Calculated properties

r2SCAN meta-GGA gives the (21-34) surface of Sr3MoO6 (R-3) a surface formation energy of 0.77 J/m². r2SCAN meta-GGA predicts that monoclinic Zr6Nb6C11 (C2/m) has a ΔEf of -0.85 eV/atom. r2SCAN meta-GGA predicts that orthorhombic LaIrO3 (Pnma) has a bulk elastic modulus of 202 GPa. r²SCAN+U gives tetragonal perovskite KCrF3 a theoretical bandgap energy of 1.99 eV. r²SCAN+U+rVV10 gives triclinic Zn2V4O9 (P-1) a largest local moment of 1.41 μB, a spontaneous magnetization of 0.47 T and an energy gain of the FM state over the most stable alternative spin configuration of 5 meV per magnetic atom. DD-RSH-CAM with spin-orbit coupling predicts that orthorhombic BaAu2SnS4 (C2221) has a theoretical excess of the smallest direct bandgap over the fundamental bandgap at the DD-RSH-CAM level of 0.38 eV. HSE06 hybrid DFT predicts that monoclinic TbSb3S6 (P21/m) (remark: 4f levels left out) has a theoretical bandgap energy of 1.52 eV. r²SCAN+U gives monoclinic FeTiO3 (Cc) a ρ_calc of 4.79 g/cm³ and a decomposition energy (negative if stable) of 25 meV atom⁻¹. As measured, FeTiO3 (ilmenite, R-3) has a density of 4.8 g/cm³ (average for mineral). r2SCAN meta-GGA gives an interstitial helium atom (He_{i}) in hexagonal Hf2Ru12P7 (P-6) a change in total magnetic moment of the cell on adding one He atom of 0.00 μB. r²SCAN+rVV10 gives the (10-1) facet of monoclinic Y5Ir2O12 (C2/m) a surface formation energy of 1.50 J/m². r2SCAN meta-GGA gives orthorhombic LiLaAl (Pnma) a ρ_calc of 3.94 g/cm³, an E_coh of 3.24 eV/atom and a density of states at the Fermi energy of 0.874 per eV per atom. RPBE gives the (010) surface of ScTi4N5 (Immm) (remark: on (010), O next to Sc, H to N) a RPBE dissociative adsorption energy of H2O (adjacent fragments) of -0.34 eV.